Simulation summary

When the point defect V<sub>Sc</sub><sup>0</sup> in InRu<sub>3</sub>Sc<sub>4</sub> (P4/mmm) (32-atom cell) is calculated with HSE06, the density of states within about 0.4 eV of the Fermi level is 0.451 states/eV per atom.
We ran PBEsol on Fe substituting for Pt in PtCu3 (Pm-3m) (1 in 8) and found that its density of states within about 0.4 eV of the Fermi level is 0.503 states/eV per atom, its spin polarisation near the Fermi level is -23.82 %, its net spin moment of the cell is 3.306 μB and its largest spin moment on one atom is 2.920 μB.
We ran MS-PBEl on Al<sub>4</sub>CoCu<sub>2</sub>Pt (I4/mmm) and found that its density of states within about 0.4 eV of the Fermi level is 0.386 states/eV per atom.
When the point defect Sb<sub>Se</sub><sup>0</sup> in AsSb<sub>3</sub>Sc<sub>6</sub>Se<sub>2</sub> (C2/m) (36-atom cell) is calculated with MGGAC, the density of states within about 0.4 eV of the Fermi level is 0.322 states/eV per atom.
When the point defect V<sub>Au</sub><sup>0</sup> (next to 4 O) in AuO (C2/c) (32-atom cell) is calculated with PBEsol, the density of states within about 0.4 eV of the Fermi level is 0.305 states/eV per atom.
When the point defect V<sub>Zr</sub><sup>0</sup> (site 1 of 2) in C<sub>5</sub>NbZr<sub>4</sub> (R-3m) (30-atom cell) is calculated with optB88-vdW, the density of states within about 0.4 eV of the Fermi level is 0.258 states/eV per atom.
When P substituting for Se in Rh3Bi2Se2 (C2/m) (1 in 8) is calculated with HSE06, the density of states within about 0.4 eV of the Fermi level is 0.287 states/eV per atom.
When Co substituting for Cr (4-fold site) in CuCr5Se8 (I-4m2) (1 in 10) is calculated with HSE06, the density of states within about 0.4 eV of the Fermi level is 0.190 states/eV per atom, the spin polarisation near the Fermi level is 67.46 %, the net spin moment of the cell is 29 μB and the largest spin moment on one atom is 3.492 μB.
We ran r2SCAN on the point defect Nb<sub>Mo</sub><sup>0</sup> (site 1 of 2) in Mo<sub>2</sub>NbReS<sub>8</sub> (Pmm2) (24-atom cell) and found that its density of states within about 0.4 eV of the Fermi level is 0.294 states/eV per atom.
When a neutral Ga-on-Sc antisite in Sc3PtGa5 (P-62m) (27-atom cell) is calculated with PBEsol, the density of states within about 0.4 eV of the Fermi level is 0.297 states/eV per atom.
When AuCTi<sub>3</sub> (Cmcm) is calculated with r2SCAN, the density of states within about 0.4 eV of the Fermi level is 0.700 states/eV per atom.
When a neutral H interstitial in Zr5S2 (P-1) (28-atom cell) is calculated with PBEsol, the density of states within about 0.4 eV of the Fermi level is 0.703 states/eV per atom.
When a neutral Zr vacancy in MgZrAuAg (F-43m) (32-atom cell) is calculated with HSE06, the density of states within about 0.4 eV of the Fermi level is 0.459 states/eV per atom.
We ran r2SCAN on a neutral Ir vacancy (next to 5 Ir, 2 Nb and 6 Ti) in Ti5NbIr6 (Immm) (24-atom cell) and found that its density of states within about 0.4 eV of the Fermi level is 0.659 states/eV per atom.
We ran SCAN+rVV10 on the point defect O<sub>i</sub><sup>0</sup> in C<sub>2</sub>GeSi<sub>13</sub> (Cm) (32-atom cell) and found that its density of states within about 0.4 eV of the Fermi level is 0.077 states/eV per atom.
We ran r2SCAN+rVV10 on the point defect Ag<sub>Ni</sub> in AlNi<sub>2</sub>Ti<sub>2</sub> (P4/mbm) (1 in 12) and found that its density of states within about 0.4 eV of the Fermi level is 0.638 states/eV per atom.
When the point defect Sb<sub>Ta</sub> in C<sub>5</sub>Si<sub>4</sub>Ta (P3m1) (1 in 4) is calculated with GFN1-xTB (tight binding), the density of states within about 0.4 eV of the Fermi level is 0.192 states/eV per atom.
We ran vdW-DF3-opt2 on a neutral Si-on-Cu antisite (next to 2 Cu and 1 Si) in Ca3Cu4Si2 (C2/m) (27-atom cell) and found that its density of states within about 0.4 eV of the Fermi level is 0.436 states/eV per atom.
We ran BEEF-vdW on NiSi<sub>2</sub>Zr<sub>2</sub> (C2/m) and found that its density of states within about 0.4 eV of the Fermi level is 0.550 states/eV per atom.
We ran r2SCAN+rVV10 on the point defect Cl<sub>N</sub> in MoN (P6<sub>3</sub>/mmc) (6.25% Cl) and found that its density of states within about 0.4 eV of the Fermi level is 0.460 states/eV per atom.
We ran vdW-DF-C09 on the point defect Ir<sub>Ta</sub> in D022 Al<sub>3</sub>Ta (1 in 9) and found that its density of states within about 0.4 eV of the Fermi level is 0.235 states/eV per atom.
We ran HSE06 on a neutral Ir vacancy in Sc2IrPd3Si4 (P-4m2) (40-atom cell) and found that its density of states within about 0.4 eV of the Fermi level is 0.345 states/eV per atom.
When the point defect Ti<sub>Nb</sub><sup>0</sup> in C<sub>4</sub>Nb<sub>4</sub>Ti (I4/m) (36-atom cell) is calculated with r2SCAN, the density of states within about 0.4 eV of the Fermi level is 0.388 states/eV per atom.
We ran r2SCAN on the point defect Fe<sub>Co</sub> in CoNiSi<sub>4</sub> (Pmmn) (1 in 4) and found that its density of states within about 0.4 eV of the Fermi level is 0.220 states/eV per atom.
We ran r2SCAN on Zn substituting for Mg in Ca2Mg3Pd (R-3m) (8.33% Zn) and found that its density of states within about 0.4 eV of the Fermi level is 0.584 states/eV per atom.
We ran optB88-vdW on the point defect S<sub>N</sub> (site 1 of 4) in Al<sub>2</sub>AsInN<sub>2</sub> (Cm) (1 in 12) and found that its density of states within about 0.4 eV of the Fermi level is 0.085 states/eV per atom.
When the point defect I<sub>Te</sub> in Sc<sub>2</sub>SeTe (P6<sub>3</sub>/mmc) (1 in 8) is calculated with HSE06, the density of states within about 0.4 eV of the Fermi level is 0.386 states/eV per atom.
We ran HISS on CaCuO2 (P4/mmm) and found that its density of states within about 0.4 eV of the Fermi level is 0.137 states/eV per atom.
When the point defect V<sub>Al</sub><sup>0</sup> in AlAu<sub>2</sub>GaY (P4/nmm) (30-atom cell) is calculated with HSEsol, the density of states within about 0.4 eV of the Fermi level is 0.412 states/eV per atom.
We ran PBEsol on Ag<sub>5</sub>Cu (P4/mmm) and found that its density of states within about 0.4 eV of the Fermi level is 0.272 states/eV per atom.
We ran PBEsol on Zr7C2N5 (C2/m) and found that its density of states within about 0.4 eV of the Fermi level is 0.278 states/eV per atom.
We ran HSE12s on a neutral Rh vacancy (14-fold site) in Ru2Rh3CoAl6 (I4/mmm) (24-atom cell) and found that its density of states within about 0.4 eV of the Fermi level is 0.171 states/eV per atom.